CrAlMgO4 spinel [#74] | r2SCAN+U | K_0: 193 GPa
monoclinic WVO4 [#7] | r2SCAN+U | K_0: 171 GPa